According to DFT-PBEsol, hexagonal LiBaPdH3 in P63/mmc has a mean electron mass of 0.40 electron masses.